DFT results

crystal & space group & case & functional & remark & result & measured \\
\hline
BaMg$_2$BiSb & Pnma & - & DFT-HSE06 & - & calculated band gap 1.20 eV & - \\
Zn$_4$Sb$_2$Te$_3$ & P$\bar{4}$m2 & - & r2SCAN+rVV10 with the gap of HSE06, with independent particles & - & largest principal refractive index at 1550 nm 3.11 & - \\
CsRbSiO$_3$ & C2/m & - & PBE0 & - & atomic volume 20.4 Å^3/atom & - \\
Ba2CuReN4 & P21/m & - & DFT-r2SCAN & - & net spin moment 0.00 Bohr magnetons per atom & - \\
Mg2MnTi3O8 & P213 & - & DFT-r2SCAN & - & formation enthalpy -3.00 eV atom⁻¹ & - \\
K$_6$ZnGa$_4$Ge$_{17}$Si$_{12}$ & F$\bar{4}$3m & - & DFT-r2SCAN & - & formation enthalpy -0.12 eV atom⁻¹ & - \\
Ba$_3$Zn$_7$O$_{10}$ & Pmmm & - & DFT-r2SCAN & - & modulus of elasticity in shear 47 GPa; E 126 GPa & - \\
Ta$_2$Mo$_2$C$_3$ & C2/m & - & DFT-r2SCAN & - & modulus of elasticity in shear 143 GPa; E 360 GPa & - \\
SrMg$_3$Cd$_2$ & P6/mmm & - & DFT-r2SCAN & - & modulus of elasticity in shear 21 GPa; E 53 GPa & - \\
ZnAlON & Pna21 & - & r2SCANh & without LO-TO splitting & highest phonon wavenumber at q = 0 (without LO–TO splitting) 822 cm⁻¹ & - \\
orthorhombic SrHfO$_3$ & Pnma & - & r2SCAN, of the electrons alone, at long wavelengths & - & optical anisotropy Δn 0.009; optical index n 2.020 & - \\
Be5Al13C4N11 & P3m1 & - & r2SCAN+rVV10 & - & net spin moment 0.00 Bohr magnetons per atom & - \\
4H-GaN & P6$_3$mc & - & Boltzmann equation in the hybrid HSE06 & - & ratio of coherences' conductivity κ$_C$ to total lattice thermal conductivity at 300 K (Boltzmann equation, HSE06) 0.07 %; highest-to-lowest directional ratio of lattice thermal conductivity κ$_l$ at 300 K obtained by solving the BTE with HSE06 1.14; lowest principal lattice thermal conductivity (LTC) at 300 K from an HSE06 phonon BTE calculation 163.31 W/m·K; mode-averaged relative phonon linewidth ⟨Γ/ω⟩ (HSE06 + BTE, 300 K) 0.17 %; directionally averaged HSE06 κ$_L$ at 300 K 178.7 W/m·K & GaN (wurtzite, P63mc): thermal conductivity 2 W/(cm K) \\
Tl2TiO3 & Pnma & - & r2SCAN+U & - & net spin moment 0.00 Bohr magnetons per atom & - \\
Sr3Rh & C2/m & - & phonons alone in r2SCAN, at 300 K & - & r2SCAN electron mean free path at 300 K 14.4 nm & - \\
Pb$_3$BiAuS$_5$ & Cm & - & DFT-HSE06 & - & calculated smallest direct gap 0.55 eV & - \\
WSiO5 & P4/n & - & DFT-r2SCAN & - & calculated smallest direct gap 3.70 eV & - \\
BaCdPbP$_2$ & R$\bar{3}$m & temperature: 600, bands: hse06, carriers: holes, doping: 19 & AMSET without the carriers' screening of phonons (r2SCAN's bands fitted to HSE06's, with spin-orbit coupling) & - & AMSET-calculated hole mobility μ$_h$ at 600 K 28 cm2/V·s; μ$_h$ (AMSET, 600 K, second-best axis) 24 cm2/V·s; relative contribution of polar optical phonons to hole scattering in the pure crystal at 600 K 99 %; Fröhlich scattering rate for holes in the pristine material at 600 K 103.0 per ps; AMSET carrier mobility at a p-type doping level of 10¹⁹ cm⁻³ and T = 600 K 25 cm2/V·s; AMSET electrical conductivity at 600 K for a hole concentration of 10¹⁹ cm⁻³ 40 S/cm & - \\
Pd3As2Se4 & C2/c & - & r2SCAN+rVV10 & - & bulk elastic modulus 55 GPa & - \\
Cu$_3$Ag$_6$Zn$_2$Si$_2$ & I$\bar{4}$3m & - & DFT-r2SCAN & - & atomic volume 15.0 Å^3/atom & - \\
InSbSe & Pm & - & DD-r2SCANH with spin-orbit coupling & - & offset of the lowest direct gap above the band gap computed with DD-r²SCANH 0.31 eV & - \\
TlCu$_3$Se$_2$ & C2/m & - & r2SCAN+rVV10 & - & bulk elastic modulus 53 GPa & - \\
Li$_3$MgGeP$_3$ & Cc & - & DFT-r2SCAN & - & net spin moment 0.00 Bohr magnetons per atom & - \\
TiFeCo$_2$(110) surface & Fm$\bar{3}$m & - & DFT-r2SCAN & - & work function 4.51 eV & - \\
ZnGa2GeN4 & Pmn21 & - & HSE06 with spin-orbit coupling where it matters, over all directions & - & conduction-band effective mass 0.22 mₑ & - \\
Ba$_4$ZnGaN$_4$ & C2/m & - & optB86b-vdW & - & atomic volume 22.1 Å^3/atom & - \\
MnFeO$_2$ & I$\bar{4}$2d & temperature: 300 & PET-OMat, anharmonic (SCPH), static frequency at 300 K, on a structure that the potential relaxed and DFT didn't & - & static frequency of the lowest Γ-point optical phonon at 300 K from SCPH with a machine-learned potential 85 cm⁻¹ & - \\
Nb$_3$V$_3$O$_8$ & P2$_1$ & - & r2SCAN+U & - & largest local moment 2.19 Bohr magnetons; magnetisation μ$_{0M}$ 0.00 T; energy of the lowest non-ferromagnetic order relative to the ferromagnetic state -169 meV per magnetic atom & - \\
LiGa$_2$Al$_4$SnAs$_7$ & R3m & - & DFT-r2SCAN & - & formation enthalpy -0.53 eV atom⁻¹ & - \\
2H delafossite CuAlO$_2$ & - & temperature: 300 & Boltzmann equation in the hybrid HSE06 & - & directionally averaged HSE06 κ$_L$ at 300 K 61.4 W/m·K; lowest principal lattice thermal conductivity (LTC) at 300 K from an HSE06 phonon BTE calculation 51.57 W/m·K; highest-to-lowest directional ratio of lattice thermal conductivity κ$_l$ at 300 K obtained by solving the BTE with HSE06 1.57; mode-averaged relative phonon linewidth ⟨Γ/ω⟩ (HSE06 + BTE, 300 K) 0.84 %; ratio of coherences' conductivity κ$_C$ to total lattice thermal conductivity at 300 K (Boltzmann equation, HSE06) 0.38 % & CuAlO2 (delafossite, R-3m): thermal conductivity 3.5 W/(m K) (298 K) \\
Sc$_3$InO$_2$(001) surface & Pmmn & - & DFT-r2SCAN & - & surface energy 1.06 J/m^2 & - \\
CuAg$_2$Au$_3$ & P4/mmm & - & DFT-r2SCAN & - & net spin moment 0.00 Bohr magnetons per atom & - \\